Calculated properties

[DFT-r2SCAN] NiAs-type barium monoxide, under biaxial strain of +1% in the (10-10) plane: calculated lowest direct bandgap = 2.925 eV [measured: unstrained BaO (NaCl type, Fm-3m): smallest direct gap 3.98 eV (single crystal, 2 K, direct gap at X point)]
[DFT (LDA)] Cr3Si-type Ti3Pt, P = 3 GPa: near-Fermi-level density of states (DOS, window half-width ≈ 0.2 eV) = 1.160 states/eV per atom
[rev-vdW-DF2] SrK2S2 (No. 164): calculated lowest direct bandgap = 2.568 eV
[DFT-PBEsol] BaV2PdO8 (P-3), +2% biaxial strain in the (11-20) plane, other dimensions held: E(ε) − E(0) = 3.608 meV atom⁻¹, avg. in-plane stress (+ = tension) = 1.977 GPa